Computed values

a tetragonal GaZn2Sc3(110) slab [P4/mmm, No. 123] (9.3 Å film) was studied in r²SCAN, where its workfunction equals 3.98 eV.
Within HISS, a trigonal Ni2PdCo(11-20) slab [P3m1, No. 156] (7.7 Å film) is found to have a density of states within about 0.2 eV of the Fermi energy of 0.249 states/eV per atom and a spin polarization near the Fermi level of -20.96 %.
A neutral H interstitial (H_i) in monoclinic Ir3Y [C2/m, No. 12] (36-atom cell) was studied in GGA-PBEsol, where its density of states within about 0.4 eV of the Fermi energy equals 0.872 states/eV per atom.
Neutral Zn on the Ca site (ZnCa) in trigonal ZnCaSbH [P3m1, No. 156] (36-atom cell) was studied in LC-ωPBE, where its calculated maximum gap around the Fermi energy equals 4.528 eV and its calculated electronic gap between occupied and empty levels equals 4.528 eV.
Within r²SCAN, a hexagonal CrMoTa2N4(11-20) slab [P-6m2, No. 187] (4.2 Å film) is found to have a mean NN distance of 2.037 Å, a film thickness measured between the outermost atomic centers of 2.785 Å and a minimum nearest-neighbour distance of 1.928 Å.
Within LDA, Pb substituting for Al (next to 6 Al and 6 Ga) in Ga2Al3 [R-3m] (1 in 21) is found to have a density of states within about 0.4 eV of the Fermi energy of 0.373 states/eV per atom.
Within MACE-MPA-0 (machine-learned potential), a tetragonal AlCu4Y5(101) slab [P4/mmm, No. 123] (10.1 Å film) is found to have a surface energy of 1.24 J/m^2.
triclinic IrBaO5 [P-1, No. 2] was studied in GGA-PBEsol, where its formation enthalpy equals -1.26 eV atom⁻¹.
an orthorhombic Zn6MnMg(010) slab [Amm2, No. 38] (4.1 Å film) was studied in AM05, where its density of states within about 0.2 eV of the Fermi energy equals 0.491 states/eV per atom and its largest on-site spin moment equals 3.306 μB.
Within GGA-PBEsol, monoclinic BiSc3SbTe [C2, No. 5] is found to have a formation enthalpy of -0.98 eV atom⁻¹.
tetragonal Ga2ZnZr [P4/mmm, No. 123] was studied in HSE, where its density of states within about 0.4 eV of the Fermi energy equals 0.224 states/eV per atom.
Within GW (G₀W₀@r2SCAN), monoclinic TlGeF2Br [P21/m, No. 11] is found to have a calculated VBM–CBM gap of 4.35 eV.
La4Zn3Si5 [P-6m2] was studied in r²SCAN, where its lattice parameter a equals 4.191 Å and its unit-cell parameter c equals 17.55 Å.
Within HISS, a monoclinic Cd2Mg2STe3(010) slab [Cm, No. 8] (11.1 Å film) is found to have an E_vac − E_CBM of 3.39 eV.
The (101) surface of Hf2Rh2Au [P4/mbm] (10.3 Å film) was studied in GGA-PBEsol, where its workfunction equals 3.84 eV.
The (010) surface of Cu2GeS3 [Fdd2] (5.6 Å film) was studied in HSE, where its E_vac − E_CBM equals 5.12 eV.